DFT results

formula	case	method	remark	spin-only total magnetic moment of the supercell, charge state +1 [μB]	largest Hirshfeld atomic magnetic moment, on N, in charge state +1 [μB]
substitutional nitrogen (N_O) with additional hydrogen near the a-Al2O3/a-In3GaZn2O8 heterointerface	in the amorphous In3GaZn2O8, 6.9 Å away from interface 1	HSE06	one site in one model	1	0.61